Calculated properties

initially bare hexagonal La2O3(0001), after adsorbing 3.3 HF per nm², 1.20 nm² cell; r2SCAN+rVV10 (remark: a rebuilt layer, which a real surface needn't reach; from a provisional projection); mean F-La ICOHP (added F bonded to 4 La, with at least one of those over 0.6 Å above it): -2.14 eV; mean F-La bond order ICOBI (added F bonded to 4 La, with at least one of those over 0.6 Å above it): 0.23
reaction Ru(CH2CHCH2)2(cod)* + O* → Ru(cyclo[CCH2CH2CHCHCH2CH2CH])(CH2CHCH2)2* + OH* on Ru(0001) precovered with 7.5 O per nm², 1.59 nm² cell, cod: 1,5-cyclooctadiene; rev-vdW-DF2 (remark: this method missed its lab check on clean surfaces' barriers; the barrier may be too high, as the path starts above the reactants' lowest state); activation barrier from the separately adsorbed reactants: 1.93 eV
SnF4(001), reaction Sn(C2H5)2* + F* + Zn(C2H5)2(g) → Sn(C2H5)3* + ZnF(C2H5)(g) at a top Sn atom (originally bonded to 6 F), 1.65 nm² slab cell; HSE06-D3(BJ)//r2SCAN+rVV10 (remark: not checked against measurements; a state may be metastable); reaction energy of the ligand's uptake: 0.51 eV
amorphous In-Zn oxide (In:Zn = 5:1), O atom (neighbours In at 2.05 Å (which has 4 O), In at 2.07 Å (5 O), In at 2.11 Å (5 O); 2.75 Å from the defect) at an O vacancy (charge 0; the missing O was bonded to 3 In; nearest metals In at 1.9 Å, In at 2.5 Å, In at 2.5 Å, In at 3.1 Å and In at 3.3 Å), 1 eV broadening, energy scale calibrated to ZnO's measured peak; r2SCAN with a full core hole (remark: not checked against measurements; a learned potential made the glass; it may ionize in a larger cell); peak cross-section of the O K-edge absorption (1st of 4 peaks): 0.80 Mb; peak cross-section of the O K-edge absorption (2nd of 4 peaks): 0.91 Mb; peak cross-section of the O K-edge absorption (3rd of 4 peaks): 0.59 Mb; peak cross-section of the O K-edge absorption (4th of 4 peaks): 0.35 Mb